Computed values

formula; case; functional; remark; ⁶⁷Zn isotropic hf coupling [MHz]; zinc-67 principal hyperfine parameter A of smallest magnitude [MHz]; ⁶⁷Zn hyperfine tensor eigenvalue of second-largest magnitude [MHz]; zinc-67 principal hyperfine parameter A of largest magnitude [MHz]
a-InGaZnO4; "Zn atom (neighbours O at 1.93, 1.97, 1.99 and 2.07 Å; H at 1.81 Å; nearest metal Zn at 2.80 Å; 1.81 Å from the defect) at an O vacancy holding two H (charge +1; as two H on metals; the missing O was bonded to 1 Ga and 3 Zn; nearest metals Zn at 1.8 Å, Zn at 1.9 Å, Zn at 2.6 Å, Ga at 3.1 Å and In at 3.4 Å)"; DFT-r2SCAN; "a learned potential made the glass; the structure isn't a minimum in HSE06; the isotropic part lacks core polarization; this form is never the stable one in HSE06"; -40.1; -28.1; -37.9; -54.2
amorphous Ga-Zn oxide (Ga:Zn = 1:1); "Zn atom (neighbours O at 1.90, 1.94, 2.02 and 2.15 Å; nearest metal Ga at 3.05 Å; 6.2 Å from the defect) at an O vacancy holding one H (charge 0; as H on metal; the missing O was bonded to 1 Ga and 3 Zn; nearest metals Zn at 1.7 Å, Zn at 2.0 Å, Ga at 2.2 Å, Zn at 2.3 Å and Ga at 3.3 Å)"; LAK on r²SCAN geometries; "not checked against measurements; a learned potential made the glass; the isotropic part lacks core polarization; this form is never the stable one in HSE06"; 18.5; 17.6; 17.9; 20.0
amorphous ternary oxide containing gallium and zinc in a mole ratio of 1 to 5; "Zn atom (neighbours O at 1.83, 1.93 and 2.02 Å; nearest metal Zn at 2.80 Å; 3.68 Å from the defect) at an O vacancy holding one H (charge 0; as H on metal; the missing O was bonded to 4 Zn; nearest metals Zn at 1.7 Å, Zn at 2.1 Å, Zn at 2.2 Å, Zn at 2.7 Å and Ga at 3.2 Å)"; LAK on r²SCAN geometries; "not checked against measurements; a learned potential made the glass; it may ionize in a larger cell; the isotropic part lacks core polarization; this form is never the stable one in HSE06"; 29.5; 28.9; 29.0; 30.6
a-In–Ga–Zn–O with cation ratio In:Ga:Zn = 1:3:6; "Zn atom (neighbours O at 1.94, 2.04, 2.06 and 2.16 Å; nearest metal Ga at 3.02 Å; 4.23 Å from the defect) at an O vacancy (charge +1; the missing O was bonded to 1 Ga and 2 Zn; nearest metals Ga at 1.6 Å, Zn at 1.7 Å, Zn at 2.6 Å, Ga at 3.0 Å and Zn at 3.7 Å)"; HSE06 on r²SCAN geometries; "not checked against measurements; a learned potential made the glass; the isotropic part lacks core polarization; this form is never the stable one in HSE06"; 3.2; 2.8; 3.1; 3.6